First-principles data

tetragonal HgAl2GeAs4 (I-4), temperature: 300, grain: 50 by Boltzmann equation in PET-MAD, on a structure that the potential relaxed and DFT didn't => isotropic average of the lattice thermal conductivity κl at 300 K from MLP-based BTE calculations 7.54 W/mK, highest principal lattice thermal conductivity at 300 K from the Peierls–Boltzmann equation with a machine-learned force field 8.03 W/mK, smallest eigenvalue of κ_lat (ML potential, phonon BTE, T = 300 K) 6.57 W/mK, κL,max/κL,min at 300 K (MLIP, BTE) 1.22, mean phonon thermal conductivity κph at 300 K for isotopically pure material (Boltzmann transport, machine-learned force field) 7.62 W/mK, average phonon linewidth-to-frequency ratio at 300 K from the Boltzmann transport equation with a machine-learned interatomic potential 0.76 %
CaPd3O4 (Pm-3n), temperature: 300 by Boltzmann equation in PET-MAD, on a structure that the potential relaxed and DFT didn't => isotropic average of the lattice thermal conductivity κl at 300 K from MLP-based BTE calculations 11.14 W/mK, highest principal lattice thermal conductivity at 300 K from the Peierls–Boltzmann equation with a machine-learned force field 11.14 W/mK, smallest eigenvalue of κ_lat (ML potential, phonon BTE, T = 300 K) 11.14 W/mK, κL,max/κL,min at 300 K (MLIP, BTE) 1.00, mean phonon thermal conductivity κph at 300 K for isotopically pure material (Boltzmann transport, machine-learned force field) 11.64 W/mK, average phonon linewidth-to-frequency ratio at 300 K from the Boltzmann transport equation with a machine-learned interatomic potential 1.60 %